Computed values

The reaction O-H* + RuO4 → O-RuO3(OH)* at a full inhibitor layer of acetic acid (bound by AcOH + OH* → C2H3O2* + H2O; 3.4 per nm²) on amorphous SiO2 with 4.1 OH/nm² (A = 1.45 nm², P = 10 Pa) was studied in transition-state theory on rev-vdW-DF2//r2SCAN+rVV10 (remark: not checked against measurements; one patch of a glass that a learned potential made; the slab has a lower form; with estimated vibrations), where its base-10 logarithm of the unimolecular rate constant from the adsorbed state in s⁻¹ at 250 °C equals -4.6.